r2SCAN meta-GGA gives Gd2CoGa8 (space group P4/mmm) a C11 of 168 GPa, a C12 of 41.3 GPa, a C13 of 45.0 GPa, a C33 of 162 GPa, a C44 of 51.2 GPa and a C66 of 52.9 GPa.

r2SCAN meta-GGA gives ScZrFeNi (space group F-43m) a magnetic moment per atom of 0.3 μ_B/atom.

r²SCAN+rVV10 gives AuTe2F (space group Cm) a Bader partial charge averaged over Au sites of -0.17 e, a Bader partial charge averaged over Te sites of 0.46 e and a Bader partial charge averaged over F sites of -0.75 e.

r2SCAN meta-GGA gives La6Pd2In (space group Immm) a volume of 32 Å³ per atom.